According to OFR2, the (11-20) surface of Pd2CuAl3 in P-3m1 (8.5 Å film) has a density of states within about 0.2 eV of the Fermi energy of 0.368 states/eV per atom.
According to DFT-r2SCAN, the (100) surface of SrMgPt2Zn in I-4m2 (4.2 Å film) has a density of states within about 0.2 eV of the Fermi energy of 0.262 states/eV per atom.
At the vdW-DF2 level, a (100) film of MnCo4Ni4 (about 11 Å thick (on the ordered crystal's own axes), with Pd for the outermost Ni) shows a density of states within about 0.2 eV of the Fermi energy of 1.275 states/eV per atom, a spin polarization P close to the Fermi level of -45.73 % and a max. atomic spin moment m_s of 3.231 Bohr magnetons.
According to HISS, tetragonal Ir5 Mg1 Mo4 in P4/mmm has a density of states within about 0.2 eV of the Fermi energy of 0.368 states/eV per atom.